First-principles data

With DFT (r2SCAN), we obtain for KBF4 (Ia-3d) a shear modulus of 8 GPa and a Young's modulus of 20 GPa.

With DFT (r2SCAN), we obtain for Cu₂₄Al₇Sn (Imm2) a shear modulus of 53 GPa and a Young's modulus of 143 GPa.

With DFT (r2SCAN), we obtain for GeSi3 (P-4m2) a shear modulus of 66 GPa and a Young's modulus of 160 GPa.

With DFT (r2SCAN), we obtain for Sc₂Pt₅Al (Pbam) a shear modulus of 43 GPa and a Young's modulus of 120 GPa.

With DFT (r2SCAN), we obtain for Cu₃Ta₂O₈ (P1̄) a shear modulus of 57 GPa and a Young's modulus of 149 GPa.

Calculations on Na₁₅W₄O₂₀ (P1̄) with r2SCAN+U yield a shear modulus of 42 GPa and a Young's modulus of 102 GPa.

Calculations on A15 Nb₃Ir with DFT (r2SCAN) yield a shear modulus of 111 GPa and a Young's modulus of 288 GPa.

Calculations on AuVO₄ (C2/c) with DFT (r2SCAN) yield a shear modulus of 45 GPa and a Young's modulus of 114 GPa.

With r2SCAN+U, we obtain for VSiO(PO₄)₂ (P1̄) a shear modulus of 25 GPa and a Young's modulus of 57 GPa.

With DFT (r2SCAN), we obtain for BaCuAl3Si3O12 (P-3) a shear modulus of 35 GPa and a Young's modulus of 93 GPa.

Calculations on CsSc₉Se₁₂ (P31m) with DFT-PBEsol yield a shear modulus of 17 GPa and a Young's modulus of 43 GPa.

Calculations on Sc₃TiAs₄ (Cmmm) with DFT (r2SCAN) yield a shear modulus of 66 GPa and a Young's modulus of 161 GPa.

Calculations on CsGaTe₂ (I4̄2d) with r2SCAN+rVV10 yield a shear modulus of 11 GPa and a Young's modulus of 28 GPa.

Calculations on BiPtTe (P3m1) with DFT (r2SCAN) yield a shear modulus of 15 GPa and a Young's modulus of 41 GPa.

Calculations on VIO5 (P21) with r2SCAN+rVV10 yield a shear modulus of 23 GPa and a Young's modulus of 55 GPa.

With DFT (r2SCAN), we obtain for IrIn₃ (P4₂/mnm) a shear modulus of 53 GPa and a Young's modulus of 134 GPa.